Computed values

Task: estimate the PBEsol result for TiVRu2 intermetallic (P4/mmm).
Answer: transverse sound velocity v_t of the polycrystalline aggregate 3.417 km s⁻¹, Debye temperature from elastic constants 477.1 K and electronic DOS in a window of about ±0.4 eV centered on the Fermi energy 1.163 states/eV per atom

Task: estimate the r2SCAN result for PtAuZn intermetallic (I4mm).
Answer: basal-plane resistivity due to electron-phonon scattering at 300 K 5.256 μΩ·cm, 300 K lattice-scattering resistivity along c 5.194 μΩ·cm, electron-phonon coupling strength λ 0.236 and electron mean free path (EMFP) at 300 K 20.15 nm

Task: estimate the LDA result for TiWCoPt intermetallic (Pmmm).
Answer: mean atomic volume 13 Å³ per atom

Task: estimate the MACE-MPA-0 (machine-learned potential) result for SrCa3Sn2O8 (Pm).
Answer: min. optical phonon freq. at Γ (imag. as negative) 94.06 cm^-1

Q: What does HSE06 give for Hg3S5Se3Zn5 (P3m1) (ε_biax = +2.4% in the (0001) plane, all other strains zero)?
A: The calculated lowest direct bandgap is 0.789 eV, the E(ε) − E(0) is 10.99 meV atom⁻¹ and the mean in-plane stress (negative in compression) is 2.990 GPa.

Q: What does HISS give for CaYIr4 intermetallic (F-43m) (+2% biaxial strain parallel to (001)) (remark: doubtful: the cell isn't fully relaxed)?
A: The min. optical phonon freq. at Γ (imag. as negative) is -53.75 cm^-1.

Q: What does PBEsol give for Zr3IrCoNiAl3 (P-6)?
A: The compression modulus is 161 GPa.

Task: estimate the PBEsol+DMFT result for PdTe2 (palladium ditelluride) (Pnnm).
Answer: largest paramagnetic-state d-shell local moment at long times 0.039 Bohr magnetons, largest instantaneous d-shell magnetic moment 0.787 Bohr magnetons and ratio of the quasiparticle effective mass to the band mass 1.034

Q: What does MACE-MPA-0 (machine-learned potential) give for Hf2CoZnGe2 (P3m1) (remark: without LO-TO splitting)?
A: The highest-frequency Γ mode without LO–TO splitting is 251 cm^-1.

Q: What does r2SCAN+D3(BJ) give for S4Se6Sn4Ti (P3m1) (external pressure of 4 GPa) (remark: without LO-TO splitting)?
A: The highest-frequency Γ mode without LO–TO splitting is 355 cm^-1.

Q: What does r2SCAN give for SSeTe2Zn4 (Cm) (uniaxially strained by +1.5% along [010])?
A: The min. optical phonon freq. at Γ (imag. as negative) is 51.15 cm^-1.

Q: What does MACE-MPA-0 (machine-learned potential) give for MgPt2Si2 (C2/m)?
A: The mean atomic volume is 17 Å³ per atom.